Computed values

GaAlSb2 (R3m), (01-15) surface | DFT-r2SCAN (remark: may be polar) | surface energy 0.78 J/m2
MgIn2 (I4/mmm), (105) surface | r2SCAN+rVV10 | surface energy 0.64 J/m2
Sr₃Ca₂Pb₃ (P6₃/mcm, No. 193), (10-12)-oriented surface | DFT-r2SCAN | surface energy 0.50 J/m2
Rb₇Ce₃GdMnS₁₂ (C2, No. 5), (110)-oriented surface | r2SCAN+rVV10 (remark: may be polar) | surface energy 0.52 J/m2
Sr₂IrTaO₆ (P2₁/c, No. 14), (101)-oriented surface | DFT-r2SCAN (remark: may be polar) | surface energy 1.70 J/m2
ScCuBe₃Zn (P-6m2, No. 187), (10-11)-oriented surface | DFT-r2SCAN | surface energy 2.04 J/m2
TlMg₁₃Te₇Se₇ (R3, No. 146), (10-14)-oriented surface | DFT-r2SCAN | surface energy 0.47 J/m2
Mg3ZnSe4 (I-42m), (110) surface | r2SCAN+rVV10 | surface energy 0.61 J/m2
antiperovskite Ca₃SbN, (100)-oriented surface | DFT-r2SCAN (remark: may be polar) | surface energy 1.04 J/m2
(XeF₂)(TeF₆) (R-3, No. 148), (3-1-21)-oriented surface | r2SCAN+rVV10 | surface energy 0.08 J/m2
MnCo₅Pt₄ (Cmcm, No. 63), (110)-oriented surface | DFT-r2SCAN | surface energy 2.02 J/m2
Cs₆PtGa₄S₁₀ (P-1, No. 2), (101)-oriented surface | DFT-r2SCAN | surface energy 0.18 J/m2